Calculated properties

| Crystal | Space group | Theory | Remark | Highest zone-center phonon frequency [cm⁻¹] |
|---|---|---|---|---|
| LiCoSi2O6 | R3 | CHGNet 0.3.0 (machine-learned potential) | without LO-TO splitting | 757 |